Computed values

An O atom (of a hydroxyl; neighbours Ga at 1.98 Å (which has 4 O), Zn at 2.04 Å (4 O), Zn at 2.05 Å (4 O); H at 0.974 Å; 0.97 Å from the defect) at an O vacancy holding two H (charge +2; as one H on metal and a hydroxyl; the missing O was bonded to 3 Ga; nearest metals Ga at 1.6 Å, Ga at 2.0 Å, Ga at 2.3 Å, Zn at 3.1 Å and Ga at 3.2 Å) in amorphous ternary oxide containing gallium and zinc in a mole ratio of 2 to 1 was studied in LAK on r2SCAN geometries (remark: such values missed their lab check; a learned potential made the glass), where its quadrupole coupling C_Q of ¹⁷O equals -6.20 MHz and its field-gradient asymmetry η equals 0.63.

Within optB88-vdW//rev-vdW-DF2, a copper dialuminide(111) slab in I4/mcm, #140 (outer planes as cut: Al2/Al/Cu2/Al at depths of 0.0/0.6/0.8/1.0 Å, axes: 6.0 × 6.0 × 4.9 Å) (remark: not checked against measurements) is found to have a surface energy (at mid-range chemical potentials) of 1.2 J/m².

B substituting for S in free-standing monolayer 1T-HfS2 was studied in dielectric-dependent range-separated hybrid r2SCAN (remark: such values missed their lab check), where its transition level above valence band (+2/+1) equals 1.21 eV, its transition level below conduction band (+2/+1) equals 1.85 eV and its transition level relative to the vacuum level (+2/+1) equals -6.29 eV.

Within HSE06 ΔSCF on r2SCAN+rVV10 geometries, a surface Hf atom (bonded to 6 O, and to Cl of the adsorbate; 1.3 Å below the adsorbate-free surface's top heavy atom) beside the adsorbed product of the step MoO2Cl2 → MoO2Cl* + Cl* on bare monoclinic-phase HfO2 (-111) substrate (0.76 nm⁻² coverage) (remark: its lab check passed, but had no case like this; its calibration, in a metal, may not carry over; the product may have lower forms; less sure for a transition metal in a compound) is found to have a core-level Hf 4f7/2 binding energy (from the vacuum level of the adsorbate-free surface, calibrated to one measured line) of 21.65 eV.

An O atom (bonded to 1 In and 3 Zn; 3.49 Å from the defect) at an O vacancy holding one H (charge -1; as H on metal; the missing O was bonded to 2 In and 2 Zn; nearest metals In at 1.5 Å, In at 2.1 Å, Zn at 2.5 Å, Zn at 2.6 Å and Ga at 3.9 Å) in InGaZnO4 in a low-density amorphous state at 5.24 g/cm³ was studied in HSE06 on r2SCAN geometries (remark: such values missed their lab check; a learned potential made the glass; metals trap two of the electrons, and in HSE06 such forms are almost never as stable as charge +1), where its quadrupole coupling C_Q of ¹⁷O equals 3.08 MHz.

interstitial H in amorphous In-Zn oxide (In:Zn = 1:5) (Fermi level at the conduction band minimum, against ½H2) was studied in HISS (remark: a learned potential made the glass; not checked against measurements), where its standard deviation over samples of the formation energy at the most stable site (charge +1) equals 0.15 eV and its standard deviation over samples of the formation energy at the most stable site (charge -1, counting only the hydride at -1) equals 0.35 eV.

gaseous [AlMe2(SMe)]2 was studied in PBE0-D3(BJ), where its dipole moment equals 2.99 D, its HOMO energy equals -7.35 eV, its theoretical HOMO-LUMO gap equals 6.68 eV, its zero-point energy equals 586.5 kJ/mol, its standard entropy at 298 K equals 584 J/(mol K) and its harmonic wavenumber of the strongest infrared band equals 713 cm-1.

Li2RhAl in F-43m was studied in TASK (remark: not checked against measurements), where its product ρλ of resistivity and mean free path (constant mean free path) equals 9.75 ×10⁻¹⁶ Ω m².